{"compound": "volume diffusion of Cl in fcc Au", "method": "r²SCAN", "remark": "this method missed its lab check", "energy of the substitutional Cl above the most stable state of Cl there [eV]": 0.19, "energy of the pair of substitutional Cl and a vacancy on Au sites above the most stable state of Cl there [eV]": 0.00}
{"compound": "grain boundary diffusion of Cl along the Σ3(111)[11̄0] symmetric tilt boundary of fcc Rh", "method": "r²SCAN", "remark": "this method missed its lab check", "energy of the substitutional Cl above the most stable state of Cl there [eV]": 0.00, "energy of the pair of substitutional Cl and a vacancy on Rh sites above the most stable state of Cl there [eV]": 0.22, "energy of the Cl interstitial or interstitialcy above the most stable state of Cl there [eV]": 2.39}